Simulation summary

* CaGa3N3 (R3m): DFT-r2SCAN crystal density 5.43 g/cm3, E_compound − E_competing phases 36 meV atom⁻¹, E_coh 4.27 eV atom⁻¹
* Mg3HgTe4 (P-43m): r2SCAN+rVV10 crystal density 4.83 g/cm3, E_compound − E_competing phases 10 meV atom⁻¹, E_coh 2.83 eV atom⁻¹